Computed values

We ran DFT-r2SCAN on an O vacancy with added NH near the interface of orthorhombic Hf$_{0.5}$Zr$_{0.5}$O$_{2}$(100) on amorphous SiO$_{2}$ (0.3 Å into the orthorhombic Hf0.5Zr0.5O2 from interface 1) (remark: one site in one model; one charge is only metastable; the passivant doesn't stay bonded at the defect; includes a wider rearrangement of the stack; its depth differs with its charge; the same calculation in HSE06 missed its lab check) and found that its thermodynamic transition level (+6/+5) with respect to the valence band maximum of orthorhombic Hf$_{0.5}$Zr$_{0.5}$O$_{2}$ is -0.14 eV. When a missing oxygen atom near the interface of o-Hf$_{0.5}$Zr$_{0.5}$O$_{2}$(100) on a-Al$_{2}$O$_{3}$ (0.0 Å into the amorphous Al2O3 from interface 1) is calculated with DFT-r2SCAN (remark: one site in one model; a lower structure may be missing; the same calculation in HSE06 missed its lab check), the thermodynamic transition level (+2/+1) with respect to the valence band maximum of orthorhombic Hf$_{0.5}$Zr$_{0.5}$O$_{2}$ is 3.41 eV.